Simulation summary

| crystal | symmetry | theory | density ρ [g/cm³] | average nearest-neighbour interatomic distance [Å] | unit-cell edge length a [Å] | unit cell dimension c [Å] | mean distance d_avg of the 3 nearest atoms from the Cd site [Å] |
|---|---|---|---|---|---|---|---|
| CdGe₂SeTe₂ | P3m1 | r²SCAN+rVV10 | 6.364 | 2.809 | 4.165 | 10.28 | 2.705 |